DFT results

Neutral O(i) in Mg6SbAs3 (space group #8) (30-atom supercell, elemental reference states) was studied in DFT (PBE), where its formation energy E_f equals -3.16 eV.
Within DFT-LDA, a neutral Hf interstitial in Hf2Pt2S7Se (space group P1) (24-atom cell, from the pure elements) (remark: doubtful: it includes the strain energy of another functional's geometry) is found to have a formation energy E_f of -2.60 eV.
A neutral Ti-on-Nb antisite in TiNbMoSi6 (space group P2) (36-atom cell, from the pure elements) was studied in PET-OMat-S (machine-learned potential), where its formation energy E_f equals -0.08 eV.
Within DFT (PBEsol), a neutral N vacancy (next to 4 Hf and 2 Zr) in ZrHfN2 (space group P4/mmm) (32-atom cell, from the pure elements) is found to have a formation energy E_f of 3.55 eV.
Within r2SCAN meta-GGA, neutral O(i) in TaWSSe3 (space group #156) (24-atom supercell, elemental reference states) (remark: doubtful: it includes the strain energy of another functional's geometry) is found to have a formation energy E_f of -1.19 eV.
Within r2SCAN meta-GGA, neutral Si(Ge) in Mg8SiGe3 (space group #221) (24-atom supercell, elemental reference states) is found to have a formation energy E_f of 0.45 eV.
Within r2SCAN meta-GGA, neutral V(Na) in NaTh3 (space group #221) (Na-rich case, periodic cell with 32 atoms) (remark: doubtful) is found to have a formation energy E_f of 0.87 eV.
Within DFT (PBE), neutral V(Zr) (site 2 of 4) in Zr6CN5 (space group #10) (24-atom supercell, elemental reference states) (remark: doubtful: it includes the strain energy of another functional's geometry) is found to have a formation energy E_f of 3.58 eV.
Neutral V(Hf) (site 1 of 3) in Hf3ZrSe8 (space group #10) (24-atom supercell, elemental reference states) was studied in vdW-DF-C09 (remark: doubtful: it includes the strain energy of another functional's geometry), where its formation energy E_f equals 6.94 eV.
Within PET-OMat-S (machine-learned potential), neutral V(Sc) in Sc2BC2 (space group #139) (25-atom supercell, elemental reference states) is found to have a formation energy E_f of 4.40 eV.
Neutral V(C) in rocksalt tantalum(IV) carbide (C-rich case, periodic cell with 32 atoms) was studied in DFT (PBE), where its formation energy E_f equals 0.63 eV.
Within PET-OMAD-S (machine-learned potential), neutral Si(i) in SnSi4Ge5 (space group #119) (30-atom supercell, elemental reference states) is found to have a formation energy E_f of 3.03 eV.